First-principles data

Calculations on cadmoselite (cadmium selenide) with HSE06 hybrid DFT yield a calculated minimum direct band gap of 1.567 eV. As measured, it has a band gap of 1.7 eV (hexagonal).